Task: estimate the rev-vdW-DF2 result for an ordered monolayer of the sulfonic acid C12H26O3S (R-SO3H → RSO3* + ½ H2, R = dodecyl) on bare Cu(111) surface (3.64 molecules per square nanometre, with 1 in the computational cell) (remark: this kind of calculation missed its lab check).
Answer: z_max(molecules) − z_max(uncoated surface), excluding H atoms 12.4 Å

Task: estimate the rev-vdW-DF2 result for an ordered monolayer of the thiol C7H8S (R-SH → RS* + ½ H2, R = benzyl) on bare Ru(0001) surface (3.17 molecules per square nanometre, with 1 in the computational cell) (remark: this kind of calculation missed its lab check).
Answer: z_max(molecules) − z_max(uncoated surface), excluding H atoms 6.0 Å

Q: What does rev-vdW-DF2 give for an ordered monolayer of the carboxylic acid C7H6O2 (R-COOH → RCOO* + H*, R = phenyl, H* on a surface anion) on clean (101) facet of anatase-phase TiO₂ (3.45 molecules per square nanometre, with 2 in the computational cell) (remark: this kind of calculation missed its lab check)?
A: The z_max(molecules) − z_max(uncoated surface), excluding H atoms is 5.3 Å.

Task: estimate the rev-vdW-DF2 result for an ordered monolayer of the phosphonic acid C6H7O3P (R-PO(OH)2 → RPO3H* + H*, R = phenyl, H* on a surface anion) on (1̄11) face of bare monoclinic ZrO₂ (2.25 molecules per square nanometre, with 1 in the computational cell) (remark: this kind of calculation missed its lab check; protons moved, so the layer isn't quite the equation's product).
Answer: z_max(molecules) − z_max(uncoated surface), excluding H atoms 6.0 Å

Task: estimate the rev-vdW-DF2 result for an ordered monolayer of the alcohol C18H38O (R-OH → RO* + H*, R = octadecyl, H* on a surface anion) on pristine α-Al₂O₃(0001) (5.11 molecules per square nanometre, with 1 in the computational cell) (remark: this kind of calculation missed its lab check).
Answer: z_max(molecules) − z_max(uncoated surface), excluding H atoms 22.0 Å

Q: What does rev-vdW-DF2 give for an ordered monolayer of the thiol C7H8S (R-SH → RS* + H*, R = benzyl, H* on a surface anion) on bare Cu2O(111) (4.84 molecules per nm², 3 per cell) (remark: this kind of calculation missed its lab check; a non-stoichiometric surface may be more stable; the molecules pull a cation off the surface, and may etch it)?
A: The z_max(molecules) − z_max(uncoated surface), excluding H atoms is 6.8 Å.

Q: What does rev-vdW-DF2 give for an ordered monolayer of the alkyne C10H18 (Si-H* + R-C≡CH → Si-CH=CHR*, R = octyl) on Si(111), with one H on each top Si atom (3.91 molecules per nm², 2 per cell) (remark: this kind of calculation missed its lab check)?
A: The z_max(molecules) − z_max(uncoated surface), excluding H atoms is 9.7 Å.

Task: estimate the rev-vdW-DF2 result for an ordered monolayer of the thiol C6H6S (R-SH → RS* + ½ H2, R = phenyl) on bare Ag(111) surface (3.97 molecules per square nanometre, with 2 in the computational cell) (remark: this kind of calculation missed its lab check; without the metal adatoms that real thiolates bind).
Answer: z_max(molecules) − z_max(uncoated surface), excluding H atoms 5.4 Å

Q: What does rev-vdW-DF2 give for an ordered monolayer of the amine C10H6F17N (R-NH2 → RNH2*, R = 1H,1H,2H,2H-perfluorodecyl) on (001) face of bare monoclinic HfO₂ (2.53 molecules per square nanometre, with 2 in the computational cell) (remark: this kind of calculation missed its lab check; includes a rearrangement of the surface)?
A: The z_max(molecules) − z_max(uncoated surface), excluding H atoms is 10.8 Å.

Task: estimate the rev-vdW-DF2 result for an ordered monolayer of the thiol C6H5F9S (R-SH → RS* + ½ H2, R = 1H,1H,2H,2H-perfluorohexyl) on bare W(110) surface (2.83 molecules per square nanometre, with 1 in the computational cell) (remark: this kind of calculation missed its lab check).
Answer: z_max(molecules) − z_max(uncoated surface), excluding H atoms 8.5 Å

Task: estimate the rev-vdW-DF2 result for an ordered monolayer of the thiol C12H26S (R-SH → RS* + ½ H2, R = dodecyl) on bare Ta(110) surface (5.21 molecules per square nanometre, with 2 in the computational cell) (remark: this kind of calculation missed its lab check).
Answer: z_max(molecules) − z_max(uncoated surface), excluding H atoms 15.9 Å

Q: What does rev-vdW-DF2 give for an ordered monolayer of the carboxylic acid C13H26O2 (R-COOH → RCOO* + ½ H2, R = dodecyl) on bare Mo(110) surface (4.09 molecules per square nanometre, with 2 in the computational cell) (remark: this kind of calculation missed its lab check; a carboxylate has bent over, and binds through its carbon too)?
A: The z_max(molecules) − z_max(uncoated surface), excluding H atoms is 12.6 Å.